Calculated properties

According to HSE06 hybrid DFT, AgAuS2 (C2/m) has a theoretical largest spacing between adjacent energy levels near the Fermi level of 0.593 eV and a theoretical energy gap between occupied and unoccupied states of 0.593 eV.
At the r2SCAN+D4 level, ordered Cd0.8Hg0.2S0.6Te0.4 (Cm, monoclinic) shows an effective mass of electrons of 0.09 m_e.
According to SevenNet-l3i5+D3(BJ) (machine-learned potential), a neutral In-on-Se antisite defect (site 4 of 4) in In3SSe2 (P3m1, trigonal) (48-atom supercell, referenced to the pure elements) has a ΔEf of 1.72 eV.
At the DFT (PBEsol) level, a neutral Sc vacancy (site 2 of 2) in Sc3Ti2TaN6 (C2/m) (36-atom cell, from the pure elements) shows a ΔEf of 4.14 eV.
According to DFT (PBEsol), a (110)-oriented Co4NiPt5 surface (P4/mmm, tetragonal) (film thickness 5.7 Å) has a net magnetization of 1.08 Bohr magnetons per atom.
According to r2SCAN meta-GGA, a neutral Rh-on-Al antisite defect (14-fold site) in Al8Cu2Ni3Rh3 (P4/mmm, tetragonal) (32-site supercell) has a mean density of states in a window of roughly ±0.4 eV centred on EF of 0.415 states/eV per atom.
According to DFT (PBEsol), a (11-20)-oriented BiBr6HgRb surface (P312, trigonal) (film thickness 3.7 Å) has an E_vac − E_VBM of 6.46 eV.
According to DFT-LDA, Se replacing P in AsCdGeP (Cc, monoclinic) (substituted fraction x = 1/8) (remark: doubtful: it includes the strain energy of another functional's geometry) has a ΔE_sub of 0.26 eV.